Simulation summary

Crystal & System & Method & Maximum restoring force on the O atom [eV/Å] & Vertical rise Δz of O at maximum force [Å] & Exit angle relative to the surface normal as the oxygen breaks free [°] & in-plane kinetic energy of O on leaving the surface [eV] & E_kin of the slab at the instant the ejected O clears the surface [eV] & Largest slab-atom displacement at the moment the ejected O comes clear [Å] \\
\hline
chlorinated HfO₂(-111) (monoclinic) with 2.3 terminal Cl and 6.9 bridging Cl per square nanometre & recoil ejection of O from the surface, kick along the outward normal to the O atom, which has 4 O-Hf bonds to the surface and lies 3.14 Å below the highest atom, 1.31 nm² cell at 0 K, one trajectory after a recoil of 13.65 eV & r2SCAN molecular dynamics & 6.71 & 1.52 & 15 & 0.15 & 0.85 & 0.96 \\